{"formula": "fluorinated wurtzite ZnO(10-10), with 11.9 F per nm²", "case": "surface Zn atom (bonded to 2 O and 2 F, and to O of the adsorbate; 2.6 Å below the adsorbate-free surface's top heavy atom) beside intact adsorbed acetic acid, coverage 0.75 per nm²", "xc": "r2SCAN ΔSCF on r2SCAN+rVV10 geometries", "remark": "its lab check passed, but had no case like this; the surface is metastable, as it has a lower form", "XPS chemical shift of Zn 2p3/2 from the substrate component [eV]": 0.47, "initial-state component of the Zn 2p3/2 binding energy shift with respect to the substrate line [eV]": -0.02, "final-state contribution to the Zn 2p3/2 core-level shift relative to the substrate peak [eV]": 0.49}